First-principles data

1. bare Pt(111), C atom (in C6H14NSi; bonded to 3 H and C; one of 4 alike) of reacted SiH3(NiPr2) (split into C6H14NSi (on Pt) and 3 × H (on Pt)), coverage 0.94 per nm²: PBEsol ΔSCF on r2SCAN+rVV10 geometries (remark: its lab check passed, but had no case like this; other products may be lower) C 1s core-level binding energy relative to E$_{F}$ (calibrated against one experimental peak) 284.27 eV
2. OH-terminated α-cristobalite SiO$_{2}$(101) with 4.9 OH nm⁻² as single silanols, reaction O-H* + SiMe(OMe)3 + H2O → O-SiMe(OMe)2* + MeOH + H2O (first ligand exchange), 1.63 nm² supercell: r2SCAN+rVV10 computed thin-slab E$_{g}$ including surface states prior to reaction 6.71 eV, computed E$_{LUMO}$ − E$_{HOMO}$ of the thin slab in the TS configuration (surface states counted) 4.82 eV, computed thin-slab band gap including surface states after the reaction and removal of any gaseous product 5.82 eV